DFT results

α-cristobalite SiO2(101) slab terminated by 4.9 single Si–OH groups per nm² of surface, etch step (*O)3SiF + COF2(g) → (*O)2SiF2 + *OCOF (COF2 breaking the Si-O back bond), in-plane cell area of 1.63 nm² | r²SCAN+rVV10 (remark: not checked against measurements) | E_ads of the reactant (negative if bound): -0.49 eV | reaction energy from separated reactants to product: -0.01 eV | reaction energy from separated reactants to product at the most favorable site found: -0.22 eV
amorphous InZnO_x (In/Zn = 2/1), O atom (bonded to 3 In and 1 Zn; 3.31 Å from the defect) at interstitial H (charge -1; as a hydroxyl; nearest metals Zn at 2.2 Å, In at 2.6 Å, Zn at 2.9 Å, In at 3.1 Å and In at 3.1 Å) | r²SCAN (remark: not checked against measurements; a learned potential made the glass; the structure isn't a minimum in HSE06; it may ionize in a larger cell; metals trap two of the electrons, and in HSE06 such forms are almost never as stable as charge +1; includes a lasting rearrangement of the glass; without the cell's charged background, about 0.2 eV higher per unit of positive charge; with the core hole its sign may differ) | O 1s binding energy shift in the initial-state approximation, relative to the O mean in the pristine film: 0.04 eV | initial-state O 1s core-level binding energy shift relative to the same atom in the defect-free structure: -0.24 eV
vanadium disilicide in P6222, vanadium vacancy | RPBE + defect scattering theory (remark: not checked against measurements; only the initial slope, as a whole at.% may add far less) | average residual resistivity per at.% over crystal directions, dilute limit: 65.7 μΩ cm per at.%
clean molybdenum (110) surface, MoCl5 adsorbed on a full inhibitor layer of ethanol (bound by EtOH → C2H5O* + ½ H2; 5.9 per nm²), 1.54 nm² surface unit cell, gas-phase pressure of 10 Pa | transition-state theory on optB88-vdW//r²SCAN+rVV10 (remark: not checked against measurements; the adsorbed precursor is ionized, so this holds only at about one per cell; with estimated vibrations) | log10 of the fractional coverage of physisorbed or chemisorbed intact molecules in equilibrium with the gas at 400 °C, not counting reactions: 0.0
reaction Rh(CH3C(O)CHC(CH2)O)(acac)2* → Rh(acac)2* + CH3C(O)CHC(CH2)O* on Si-terminated MnP-type RhSi(011) (axes b < a < c), acac: acetylacetonate | RPBE//rev-vdW-DF2 (remark: the barrier may be too low, as DFT didn't follow the whole path; the saddle is mainly another motion than the bond's breaking) | reaction barrier measured from the adsorbed reactant: 1.17 eV
isolated Ar⁰–Ga⁰ atom pair, zero of energy at infinitely separated atoms, lowest electronic state obtained | scalar-relativistic r²SCAN (remark: not checked against measurements) | interaction energy at a separation of 0.2 Å: 10438.7 eV | interaction energy at a separation of 0.25 Å: 6421.8 eV | interaction energy at a separation of 0.3 Å: 4138.4 eV | interaction energy at a separation of 0.35 Å: 2803.5 eV | interaction energy at a separation of 0.4 Å: 1989.2 eV | interaction energy at a separation of 0.45 Å: 1462.9 eV
first intermediate in the aqueous cleavage of the Si-N bond of Si(OH)3-NHSi(OH)3 (a cluster model of silicon nitride) by F⁻, 3 further explicit waters, etchant at 1 mol/L, associative path; at this point: adduct | B3LYP-D4/C-PCM | d(Si–N) for the bond to the leaving group: 1.745 angstrom | length of the new Si-F bond: 1.812 angstrom | angle between the newly bound group and the leaving group at the reaction center: 88 deg
(0001) surface of β-Si3N4 with 6.0 OH and 6.0 NH groups per square nanometre, reaction O-[C3H9Si]* + Hf(NMe2)4 → O-Hf(NMe2)3* + [C3H9Si]NMe2 (Hf(NMe2)4 = tetrakis(dimethylamido)hafnium) at a full inhibitor layer of (dimethylamino)trimethylsilane (bound by SiMe3(NMe2) + H* → SiC3H9* + C2H7N; 2.0 per nm²), less one molecule per cell,, 1.50 nm² surface unit cell, gas-phase pressure of 10 Pa | transition-state theory on HSE06-D3(BJ)//r²SCAN+rVV10 (remark: not checked against measurements; an unconfirmed saddle; the slab has a lower form; with estimated vibrations) | lg(k/s⁻¹) for the reaction starting from the adsorbed state, 250 °C: -12.6
a 4-atom Au cluster on Co(0001), lowest flat-lying form | RPBE | d_min(Au-Au) in the cluster: 2.82 angstrom | shortest bond length to surface Co: 2.59 angstrom | Q_Bader of the cluster: -1.10 e | ms of the cluster (Hirshfeld, net): 0.4 μB | cluster–support adhesion energy, E_adh (gas-phase cluster fixed in the adsorbed geometry as reference, positive for binding): 6.60 eV
reaction Si(OH)3-OAl(OH)2(H2O) + OH⁻ (aqueous Si–O cleavage, Al silicate cluster model), explicit solvation by 3 further H2O, 1 mol dm⁻³ etchant, by an associative mechanism | ωB97M-V/C-PCM//B3LYP-D4 (remark: this method missed its lab check; includes the metal's uptake of water; the metal may hold too few waters; forms with a further bridge, which can be much lower, were left out) | ΔGRC relative to isolated reactants (T = 25 °C): -92.6 kJ/mol | Gibbs activation energy ΔG‡ of TS1 measured from the separate reactants (2 H transfers with formation of the Si-O bond, 25 °C): 27.7 kJ/mol | ΔGIM relative to the sum of the isolated reactants (adduct intermediate, T = 25 °C): -28.3 kJ/mol | ΔG(isolated reactants → transition state 2) for cleavage of the Si–O bond at 25 °C: -29.6 kJ/mol | relative free energy of the product complex (PC) at 25 °C, with the sum of the isolated reactants set to zero: -66.0 kJ/mol
4H-silicon carbide in P63mc, As substitutional on C, 4H, hex. C site, net charge +1, 1E+20 defects/cc, excl. free-carrier scattering | HSE06 (partly with r²SCAN force constants) + T-matrix and Boltzmann transport (remark: the same calculation in r2SCAN missed its lab check on dopants that give free carriers) | avg. phonon-defect scattering rate (ΔM only, f = 2 THz): 0.41 ns⁻¹ | avg. phonon-defect scattering rate (ΔM only, f = 3 THz): 2.6 ns⁻¹ | avg. phonon-defect scattering rate (ΔM only, f = 4 THz): 12 ns⁻¹ | avg. phonon-defect scattering rate (ΔM only, f = 6 THz): 200 ns⁻¹ | avg. phonon-defect scattering rate (ΔM only, f = 8 THz): 110 ns⁻¹ | avg. phonon-defect scattering rate (ΔM only, f = 12 THz): 62 ns⁻¹
gas-phase dissociation Si(nBu)F3 → SiF3 + nBu | B2GP-PLYP-D3(BJ)//ωB97X-D3(BJ) (remark: not checked against measurements) | D_0: 4.15 eV
the gas-phase protolysis MoCl4 + (CH3)2NNH2 → Mo(CH3N(CH3)NH)Cl3 + HCl | transition-state theory with Eckart tunneling on ωB97M-V//ωB97X-D3(BJ) (remark: this method missed its lab check on rates; overstated, as the saddle lies below the reactants) | log10 of the high-pressure-limit rate constant (cm³ molecule⁻¹ s⁻¹) at 100 °C: -11.2 | log10 of the high-pressure-limit rate constant (cm³ molecule⁻¹ s⁻¹) at 200 °C: -12.0 | log10 of the high-pressure-limit rate constant (cm³ molecule⁻¹ s⁻¹) at 300 °C: -12.5 | log10 of the high-pressure-limit rate constant (cm³ molecule⁻¹ s⁻¹) at 400 °C: -12.8
gaseous IrHCl, name: chlorohydridoiridium | ωB97X-D3(BJ) | net atomic charge of iridium in the Hirshfeld scheme: 0.22 e | net atomic charge of hydrogen in the Hirshfeld scheme: -0.02 e | net atomic charge of chlorine in the Hirshfeld scheme: -0.20 e | Hirshfeld spin density on Ir: 1.00 | Hirshfeld spin density on H: 0.00 | Hirshfeld spin density on Cl: 0.00
interstitially incorporated Cu in amorphous SnO2, charge state +1, averaged over cells | r²SCAN (remark: a learned potential made the glass; charge or spin leaves the guest in some cells; an electronic state is unsure) | QTAIM charge of Cu at the start of migration: 1.23 e | M_tot (initial state of migration): 1 μB | closest-atom distance from Cu at the starting site for migration: 1.82 angstrom | E_strain of the glass (initial state of migration): 2.46 eV
AlB2-type vanadium diboride | rev-vdW-DF2 (remark: not checked against measurements) | harmonic formation free energy at 200 °C: -0.735 eV/atom | harmonic formation free energy at 300 °C: -0.731 eV/atom | harmonic formation free energy at 400 °C: -0.728 eV/atom
bare α-Al2O3 (0001) substrate, C atom (bonded to H, 2 C and Mg; C-C 1.41 to 1.42 Å, C-Mg 2.46 Å; one of 2 alike) of intact adsorbed MgCp2, areal coverage of 0.73 per square nanometer | r²SCAN on r²SCAN+rVV10 geometries (remark: partly dissociated, with a bond stretched by over 18%) | ground-state Bader charge of C: -0.21 e | Bader charge on C in the core-hole state, including the charge of the hole: -1.29 e | extra electrons in the adsorbate's Bader volumes with the core hole relative to the ground state (overestimate of charge transfer): 0.12 | difference between the highest and lowest initial-state C 1s shifts of like atoms: 0.14 eV
the reaction Al(CH2CHCH2)(N(CH3)2)2* → Al(CH2CHCH2)(N(CH3)2)* + N(CH3)2* on Al/Ir-terminated IrAl(110) | optB88-vdW//rev-vdW-DF2 (remark: the same calculation in rev-vdW-DF2 missed its lab check) | reaction barrier measured from the adsorbed reactant: 1.03 eV | transition-state energy relative to the gas-phase reactant: -2.65 eV
amorphous indium gallium zinc oxide (In:Ga:Zn = 1:3:6 in atomic ratio) with interstitial hydrogen, structure 8, 154 atoms per cell, EF = EC, μ = ½E(H2) | HSE06 (remark: a learned potential made the glass; not checked against measurements; includes a lasting rearrangement of the glass) | minimum formation energy across sites in the -1 charge state (O–H configuration with two electrons trapped nearby): 0.22 eV
F on O's site in amorphous In-Zn oxide (In:Zn = 5:1), at an O site originally bonded to In at 2.08 Å, In at 2.17 Å, In at 2.28 Å, In at 2.29 Å | HSE06 (remark: a learned potential made the glass; not checked against measurements; one site in one model; in a larger cell the conduction band may take its electrons) | E_CBM - E(+1/-1): -0.70 eV
diamond cubic silicon, substitutional Re, charge 0, spin 1/2, about D2d symmetry, nucleus: Si with 4 Si at 2.35 to 2.36 Å, 3.86 Å from the atom with the most spin, mean of 8 alike | HSE06 (remark: a mean over unlike nuclei or directions; the isotropic part lacks core polarization) | ²⁹Si HFC Axx (principal value of smallest magnitude): -14.5 MHz | ²⁹Si principal hyperfine coupling constant (intermediate in magnitude): -14.6 MHz | largest-magnitude principal component of A(²⁹Si): -20.1 MHz
amorphous 2:1:2 indium-gallium-zinc oxide, O atom (bonded to 2 In and 2 Zn at 1.92 to 2.26 Å), no defects, quench #2 | LAK on r²SCAN geometries (remark: such values missed their lab check; a learned potential made the glass) | NQCC C_Q for ¹⁷O: 1.04 MHz
ligand exchange between [GeF2(OH)4]²⁻ and HF in water (yielding [GeF3(OH)3]²⁻ + H2O) | PBE0-D3(BJ)/SMD//B3LYP-D4 with 12 explicit outer waters (remark: not checked against measurements, and ωB97M-V/SMD's mean absolute error on binding constants is 1.8 log units) | log K value for the reaction at 25 °C: 5.8
In at the (10-12)[1-210] symmetric tilt grain boundary in hcp Ru, one solute atom per 0.69 nm² | r²SCAN (remark: not checked against measurements) | FS segregation energy with the solute staying at the site exposed by cleavage, substitutional site in bulk Ru as zero (negative = bound): -1.44 eV